DFT results

Calculations on NaZnAs [P4/nmm] (+2.25% biaxial strain in the (001) plane, other dimensions held) with DFT-PBE yield a lowest zone-center optical phonon frequency (negative if imaginary) of 42.64 cm^-1.
Calculations on Ti3VCo8 [R3m] with DFT-PBE yield an average volume per atom of 12.1 A^3/atom.